Simulation summary

Q: What does B3LYP-D4/C-PCM give for the fifth transition state in the aqueous cleavage of the Ge-O bond of GeF3-OSiH3 (a cluster model of SiGe's oxide) by H3PO4 (3 further explicit waters, etchant at 1 mol/L, associative path; at this point: Ge-O breaks)?
A: The interatomic distance r(Ge-O) for the bond to the departing group is 2.894 angstrom and the magnitude of the imaginary vibrational frequency is 49 cm⁻¹.

Q: What does B3LYP-D4/C-PCM give for the second transition state in the aqueous cleavage of the Ge-O bond of Ge(OH)3-OGe(OH)3 (a cluster model of GeO2) by H3PO4 (3 further explicit waters, etchant at 1 mol/L, associative path; at this point: Ge-O breaks and H transfer)?
A: The interatomic distance r(Ge-O) for the bond to the departing group is 2.041 angstrom and the magnitude of the imaginary vibrational frequency is 770 cm⁻¹.

Q: What does B3LYP-D4/C-PCM give for the first transition state in the aqueous cleavage of the Ge-O bond of Ge(OH)3-OGe(OH)3 (a cluster model of GeO2) by acetic acid (3 further explicit waters, etchant at 1 mol/L, associative path; at this point: Ge-O forms)?
A: The interatomic distance r(Ge-O) for the bond to the departing group is 1.771 angstrom, the magnitude of the imaginary vibrational frequency is 43 cm⁻¹, the length of the forming Ge–O bond is 2.810 angstrom and the angle between the forming bond and the leaving-group bond is 81 deg.

Q: What does ωB97X-D3(BJ) give for gaseous Ge(OH)3⁺ (singlet, cation of: trihydroxogermanium)?
A: The centre-to-ligand Ge–O distance is 1.694 angstrom and the oxygen–germanium–oxygen angle is 120 deg.

Q: What does B3LYP-D4/C-PCM give for the third intermediate in the aqueous cleavage of the Ge-O bond of GeCl(OH)2-OGeH3 (a cluster model of GeO2) by water (3 further explicit waters, in pure water, associative path; at this point: adduct)?
A: The interatomic distance r(Ge-O) for the bond to the departing group is 1.924 angstrom.

Task: estimate the B3LYP-D4/C-PCM result for the intermediate in the aqueous cleavage of the Ge-O bond of Ge(OH)3-OSi(OH)3 (a cluster model of SiGe's oxide) by HF2⁻ (3 further explicit waters, etchant at 1 mol/L, associative path; at this point: adduct).
Answer: interatomic distance r(Ge-O) for the bond to the departing group 1.779 angstrom, germanium–fluorine distance in the new bond 1.870 angstrom and angle subtended at the central atom by the added group and the leaving group 90 deg

Q: What does B3LYP-D4/C-PCM give for TS1 for Ge–O cleavage by HCl in the GeO₂ cluster model GeCl₂(OH)-OGeH₃ in aqueous solution (3 further explicit waters, etchant at 1 mol/L, its parts already together, associative path; at this point: Ge-Cl forms)?
A: The interatomic distance r(Ge-O) for the bond to the departing group is 1.772 angstrom, the magnitude of the imaginary vibrational frequency is 81 cm⁻¹, the length of the forming Ge–Cl bond is 2.770 angstrom and the angle between the forming bond and the leaving-group bond is 84 deg.

Task: estimate the B3LYP-D4/C-PCM result for the first transition state in the aqueous cleavage of the Ge-O bond of Ge(OH)3-OSi(OH)3 (a cluster model of SiGe's oxide) by HF (3 further explicit waters, etchant at 1 mol/L, associative path; at this point: Ge-F forms).
Answer: interatomic distance r(Ge-O) for the bond to the departing group 1.774 angstrom, magnitude of the imaginary vibrational frequency 132 cm⁻¹, length of the forming Ge–F bond 2.404 angstrom and angle between the forming bond and the leaving-group bond 82 deg

Task: estimate the B3LYP-D4/C-PCM result for the second transition state in the aqueous cleavage of the Ge-O bond of GeH3-OH by H3PO4 (3 further explicit waters, etchant at 1 mol/L, associative path; at this point: Ge-O breaks and H transfer).
Answer: interatomic distance r(Ge-O) for the bond to the departing group 2.389 angstrom and magnitude of the imaginary vibrational frequency 552 cm⁻¹

Task: estimate the ωB97X-D3(BJ) result for gaseous Ge(OMe)⁺ (singlet, cation of: methoxogermanium).
Answer: Ge–O interatomic distance 1.658 angstrom

Q: What does B3LYP-D4/C-PCM give for the first transition state in the aqueous cleavage of the Ge-O bond of Ge(GeH3)3-OH (a cluster model of germanium) by HF2⁻ (3 further explicit waters, etchant at 1 mol/L, associative path; at this point: Ge-F forms and 2 H transfers)?
A: The interatomic distance r(Ge-O) for the bond to the departing group is 2.090 angstrom, the magnitude of the imaginary vibrational frequency is 969 cm⁻¹, the length of the forming Ge–F bond is 2.150 angstrom and the angle between the forming bond and the leaving-group bond is 178 deg.

Task: estimate the B3LYP-D4/C-PCM result for the second transition state in the aqueous cleavage of the Ge-O bond of GeH2(SiH3)-OH (a cluster model of SiGe) by H2O2 (keeping its O-O bond) (3 further explicit waters, etchant at 1 mol/L, associative path; at this point: Ge-O breaks and 2 H transfers).
Answer: interatomic distance r(Ge-O) for the bond to the departing group 2.019 angstrom and magnitude of the imaginary vibrational frequency 200 cm⁻¹

Task: estimate the B3LYP-D4/C-PCM result for the first intermediate in the aqueous cleavage of the Ge-O bond of Ge(OH)3-OSiH3 (a cluster model of SiGe's oxide) by H3PO4 (3 further explicit waters, etchant at 1 mol/L, associative path; at this point: adduct).
Answer: interatomic distance r(Ge-O) for the bond to the departing group 1.835 angstrom

Q: What does B3LYP-D4/C-PCM give for the third transition state in the aqueous cleavage of the Ge-O bond of GeF3-OSiH3 (a cluster model of SiGe's oxide) by OH⁻ (3 further explicit waters, etchant at 1 mol/L, associative path; at this point: 2 H transfers)?
A: The interatomic distance r(Ge-O) for the bond to the departing group is 1.984 angstrom and the magnitude of the imaginary vibrational frequency is 541 cm⁻¹.

Q: What does B3LYP-D4/C-PCM give for the intermediate in the aqueous cleavage of the Ge-O bond of Ge(OH)3-OSiH3 (a cluster model of SiGe's oxide) by water (helped by NH3) (3 further explicit waters, etchant at 1 mol/L, associative path; at this point: adduct)?
A: The interatomic distance r(Ge-O) for the bond to the departing group is 1.902 angstrom.

Task: estimate the B3LYP-D4/C-PCM result for the third transition state for Ge–O bond cleavage in Ge(OH)₂F-OGe(OH)₃ (GeO₂ cluster model) by HF in water (3 further explicit waters, etchant at 1 mol/L, associative path; at this point: Ge-O forms).
Answer: interatomic distance r(Ge-O) for the bond to the departing group 1.800 angstrom, magnitude of the imaginary vibrational frequency 84 cm⁻¹, length of the forming Ge–O bond 2.718 angstrom and angle between the forming bond and the leaving-group bond 75 deg

Q: What does B3LYP-D4/C-PCM give for the intermediate in the aqueous cleavage of the Ge-O bond of GeH(GeH3)2-OH (a cluster model of germanium) by HF (3 further explicit waters, etchant at 1 mol/L, associative path; at this point: adduct)?
A: The interatomic distance r(Ge-O) for the bond to the departing group is 2.515 angstrom, the germanium–fluorine distance in the new bond is 1.903 angstrom and the angle subtended at the central atom by the added group and the leaving group is 172 deg.

Q: What does B3LYP-D4/C-PCM give for the first transition state in the aqueous cleavage of the Ge-O bond of Ge(OH)3-OSi(OH)3 (a cluster model of SiGe's oxide) by HCl (3 further explicit waters, etchant at 1 mol/L, its parts already together, associative path; at this point: Ge-Cl forms)?
A: The interatomic distance r(Ge-O) for the bond to the departing group is 1.772 angstrom, the magnitude of the imaginary vibrational frequency is 62 cm⁻¹, the length of the forming Ge–Cl bond is 2.722 angstrom and the angle between the forming bond and the leaving-group bond is 87 deg.

Task: estimate the B3LYP-D4/C-PCM result for the third transition state for Ge–O bond cleavage in Ge(OGeH₃)(OH)₂-OGeH₃ (GeO₂ cluster model) by HF in water (3 further explicit waters, etchant at 1 mol/L, associative path; at this point: Ge-O breaks).
Answer: interatomic distance r(Ge-O) for the bond to the departing group 2.633 angstrom and magnitude of the imaginary vibrational frequency 54 cm⁻¹

Task: estimate the B3LYP-D4/C-PCM result for the fourth transition state in the aqueous cleavage of the Ge-O bond of Ge(OH)2F-OGe(OH)3 (a cluster model of GeO2) by water (3 further explicit waters, in pure water, associative path; at this point: Ge-O breaks).
Answer: interatomic distance r(Ge-O) for the bond to the departing group 2.756 angstrom and magnitude of the imaginary vibrational frequency 49 cm⁻¹

Task: estimate the B3LYP-D4/C-PCM result for TS1 for Ge–O cleavage by H₂SO₄ in the GeO₂ cluster model Ge(OH)₃-OGe(OH)₃ in aqueous solution (3 further explicit waters, etchant at 1 mol/L, its parts already together, associative path; at this point: Ge-O forms and H transfer).
Answer: interatomic distance r(Ge-O) for the bond to the departing group 1.776 angstrom, magnitude of the imaginary vibrational frequency 739 cm⁻¹, length of the forming Ge–O bond 2.104 angstrom and angle between the forming bond and the leaving-group bond 88 deg

Task: estimate the B3LYP-D4/C-PCM result for the third transition state in the aqueous cleavage of the Ge-O bond of GeCl(OH)2-OGeH3 (a cluster model of GeO2) by HF with H3O⁺ (3 further explicit waters, etchant at 1 mol/L, its parts already together, associative path; at this point: Ge-O breaks).
Answer: interatomic distance r(Ge-O) for the bond to the departing group 2.870 angstrom and magnitude of the imaginary vibrational frequency 34 cm⁻¹

Task: estimate the B3LYP-D4/C-PCM result for the first transition state in the aqueous cleavage of the Ge-O bond of Ge(OH)3-OSiH3 (a cluster model of SiGe's oxide) by HF2⁻ with NH4⁺ (3 further explicit waters, etchant at 1 mol/L, its parts already together, associative path; at this point: Ge-F forms).
Answer: interatomic distance r(Ge-O) for the bond to the departing group 1.794 angstrom, magnitude of the imaginary vibrational frequency 92 cm⁻¹, length of the forming Ge–F bond 2.478 angstrom and angle between the forming bond and the leaving-group bond 172 deg

Task: estimate the B3LYP-D4/C-PCM result for the second intermediate in the aqueous cleavage of the Ge-O bond of GeCl(OH)2-OGeH3 (a cluster model of GeO2) by F⁻ (3 further explicit waters, etchant at 1 mol/L, associative path; at this point: adduct).
Answer: interatomic distance r(Ge-O) for the bond to the departing group 1.836 angstrom, germanium–fluorine distance in the new bond 1.841 angstrom and angle subtended at the central atom by the added group and the leaving group 95 deg